Simulation summary

crystal; space group; case; functional; remark; result
GaInCu2Te4; I-42m; point defect Al_In, 1/4 substitution; DFT-r2SCAN; -; substitution energy -0.1 eV
Al3ZnPt4; I4/mmm; (100) surface plane, d_slab = 10.0 Å; DFT-r2SCAN; -; work function 5.0 eV
Sn2Cd2PSb3; C2; point defect Bi_Cd, x_Bi = 25%; vdW-DF3-opt2; -; calculated gap between filled and empty levels 0.000 eV
BaMnP2O7; P-1; -; DFT-HSE06; -; "density 4.092 g/cm³; mean distance to the nearest neighbour 1.678 Å; lattice constant a 5.465 Å; lattice constant c 7.610 Å; mean distance from Mn to its 4 nearest neighbours 2.116 Å"
CaLaAgTe3; P21/m; (010) surface, 8.7 Å film; DFT-PBEsol; -; calculated band gap 1.1 eV
VTi; P4/nmm; (001) surface plane, d_slab = 12.9 Å; MACE-MPA-0 (machine-learned potential); -; surface energy 1.5 J/m2
LaHfAs2; R-3m; -; OFR2; doubtful: it includes the strain energy of another functional's geometry; energy of formation -1.4 eV/atom
V2MoFe; Fm-3m; Mn substituting for Fe, 1 in 8; vdW-DF2; doubtful: it includes the strain energy of another functional's geometry; substitution energy -0.2 eV